Formula & Case & Theory & Remark & Result \\
\hline
adsorbate-free CoSi2(111) cut to expose an intact Si-Co-Si sandwich layer & F atom (bonded to Mo, and to Si of the surface; one of 3 alike) of intact adsorbed MoF6, surface coverage 0.91 nm⁻² & r²SCAN+rVV10 & partly dissociated, with a bond stretched by over 18%; at best metastable, as a reacted form is lower & bond length F-Mo 2.24 Å; bond length F-Si (to the surface) 1.69 Å; height above the adsorbate-free surface's top heavy atom 1.4 Å \\
fluorinated (-111) surface of monoclinic HfO2 with 18.3 F atoms per nm² & F atom (bonded to Mo, and to Hf of the surface) of intact adsorbed MoF6, surface coverage 0.76 nm⁻² & r²SCAN+rVV10 & the surface is metastable, as it has a lower form; a bond of the surface opens & bond length F-Mo 1.91 Å; bond length F-Hf (to the surface) 2.37 Å; height above the adsorbate-free surface's top heavy atom 0.1 Å \\
W(110), with half a layer of O in threefold hollows (2×1) & F atom (in F5Mo; bonded to Mo, and to W of the surface; one of 2 alike) of reacted MoF6 (split into F5Mo (on O and W) and F (on W)), coverage 0.88 per nm² & r²SCAN+rVV10 & other products may be lower & bond length F-Mo 2.04 Å; bond length F-W (to the surface) 2.16 Å; height above the adsorbate-free surface's top heavy atom 1.0 Å \\
surface-hydroxylated bixbyite-structured In2O3(111) bearing 3.4 bridge-bonded OH per nm² & F atom (in F5Mo; bonded to Mo, and to In of the surface) of reacted MoF6 (split into F5MoO (with O from the slab, on In) and F (on In)), surface coverage 0.56 nm⁻² & r²SCAN+rVV10 & other products may be lower & bond length F-Mo 2.12 Å; bond length F-In (to the surface) 2.11 Å; height above the adsorbate-free surface's top heavy atom 0.4 Å \\